Simulation summary

* Ba7Cl2H12 (space group P-6): HSE06 computed min. direct gap 4.47 eV, computed E_g (with SOC) 4.46 eV
* K2OsO4 (space group C2/m): HSE06 computed min. direct gap 2.44 eV
* CoPt(NH3)4(C2O4)2·4H2O (space group I222): r2SCAN+U+rVV10 size of the spin moment per cobalt atom with spin-orbit interaction included 2.60 μB, total spin moment (SOC included) 3.00 μB per formula unit
* Sr2ZrPt7Ge3 (space group I-4m2): r2SCAN density of states at the Fermi level with spin-orbit coupling 0.38 per eV per atom